Calculated properties

monoclinic zirconia (P2₁/c, #14), Ti_{Zr}–V_{O}, charge +1, spin 1/2, on the O site with 3 Zr at a mean 2.09 Å, about C1 symmetry, nucleus: Zr with 7 O at 2.07 to 2.31 Å, 3.34 Å from the atom with the most spin by DFT-HSE06 (remark: hardly checked against measurements for such a metal; the isotropic part lacks core polarization) → axial ⁹¹Zr hyperfine coupling b (A∥ = a + 2b) -0.45 MHz
HZO (HfZrO₄) (Pc, #7), Al_{Hf}–Ta_{Hf}, polar orthorhombic phase, Hf and Zr in alternate (001) planes, charge -1, spin 1/2, about C1 symmetry, nucleus: Zr with 7 O at 2.08 to 2.29 Å, 3.39 Å from the atom with the most spin by DD-PBE0 on HSE06 geometries (remark: hardly checked against measurements for such a metal; the isotropic part lacks core polarization) → axial ⁹¹Zr hyperfine coupling b (A∥ = a + 2b) 0.66 MHz